We ran r2SCAN+rVV10 on the reaction Zn(C2H5)2(g) + H* → ZnC2H5* + C2H6(g) (exchange with a surface group; the molecule's C atom bonds to the surface group's H atom, and the rest of the molecule stays on the surface) at a surface P atom on slab of GaP(001)-2×2 with an adlayer of H atoms (every dimer carrying one H, 1.18 nm² lateral cell) and found that its saddle-point distance R(C···H) of the bond formed in the reaction is 1.57 Å, its TS bond length of the scissile Zn-C bond is 2.11 Å, its TS bond length of the scissile P-H bond is 1.69 Å and its lower limit for the imaginary reaction-coordinate frequency of the activated complex is 1023 1/cm.